Calculated properties

HSE06 on r²SCAN geometries predicts that an O atom (bonded to 2 In and 1 Ga; 2.75 Å from the defect) at interstitial H (charge +1; as a hydroxyl; nearest metals Ga at 2.5 Å, Ga at 2.6 Å, Zn at 2.6 Å, In at 2.7 Å and Ga at 2.9 Å) in reduced-density amorphous InGaZnO$_4$ (ρ = 5.24 g cm⁻³) (remark: such values missed their lab check; a learned potential made the glass) has a ¹⁷O C_Q of 6.47 MHz. LAK on r²SCAN geometries predicts that an O atom (bonded to 2 In, 1 Ga and 1 Zn; 2.59 Å from the defect) at an O vacancy holding two H (charge 0; as two H on metals; the missing O was bonded to 2 In and 2 Zn; nearest metals Zn at 2.0 Å, In at 2.1 Å, In at 2.2 Å, Zn at 2.5 Å and Zn at 3.4 Å) in amorphous oxide with a metal composition of In:Ga:Zn = 2:1:1 (remark: such values missed their lab check; a learned potential made the glass) has a ¹⁷O C_Q of -2.71 MHz.